DFT results

We ran r²SCAN+rVV10 on a C atom (in C4H13HfN2O; bonded to 3 H and N; one of 4 alike) of the adsorbed product of the step O-Hf(NMe2)3* + H2O → O-Hf(NMe2)2(OH)* + HNMe2 (earlier: Hf(NMe2)4 binds at O-H and loses NMe2 as HNMe2) on a-HfO2 (6.7 OH/nm²) (adsorption density 0.84 nm⁻²) (remark: one small patch, and a learned potential made the glass; the product may have lower forms) and found that its shortest C–H bond length is 1.09 angstrom, its length of the longest carbon–hydrogen bond is 1.10 angstrom, its carbon–nitrogen bond length is 1.47 angstrom and its z coordinate relative to the highest non-hydrogen atom of the slab without adsorbate is -0.3 angstrom.